DFT results

1. CrCl3, 2D sheet, +3% biaxial strain in its plane: PBEsol ionization energy 6.54 eV